MgLi$_2$SiS$_4$ in I-42m, on the lattice of MgLi2SiSe4 by HSEsol -> calculated VBM–CBM gap 3.58 eV
Ta$_4$VTi$_5$ in P4/mmm by MACE-MPA-0 (machine-learned potential) -> G$_H$ 20.80 GPa, polycrystalline Young's modulus (Hill) 59.35 GPa, c$_{11}$ 146.0 GPa, c$_{12}$ 137.4 GPa, c$_{13}$ 116.5 GPa, c$_{33}$ 178.3 GPa
HfZr in P-6m2, +1% biaxial strain in the (0001) plane by DFT (LDA) (remark: without LO-TO splitting) -> ω$_{max}$(Γ) 143 1/cm
Hf$_2$TiSiC$_4$ in P3m1, P3m1 order with 30% unlike pairs by PET-OMat-S (machine-learned potential) -> c$_{44}$ 42.21 GPa, maximum zone-centre phonon frequency ω$_{max}$ of the modelled cell 806.7 1/cm, energy relative to the P3m1 ordering with 20% unlike pairs -18.40 meV atom⁻¹, Poisson's ratio (Hill) 0.359, polycrystalline longitudinal sound velocity 5.623 km s⁻¹, speed of sound (shear waves, polycrystal) 2.637 km s⁻¹
Ba3ZnAs2O in P4/mmm, at 0.5 GPa by DFT (LDA) -> effective mass of electrons 0.28 mₑ
calcium hexafluorotitanate (CaTiF$_6$) in Fm-3m, +2% biaxial strain in the (001) plane, other dimensions held by DFT-r2SCAN (remark: doubtful) -> harmonic mean of the directional hole effective masses 5.189 mₑ
Ti$_2$Si$_5$C$_7$ in R3m, -2.25% biaxial strain in the (0001) plane by DFT-PBEsol -> effective mass of electrons 0.57 mₑ
ScCu$_2$Si$_2$ in I4/mmm, at 16 GPa by v2-sregTM -> calculated VBM–CBM gap 0.00 eV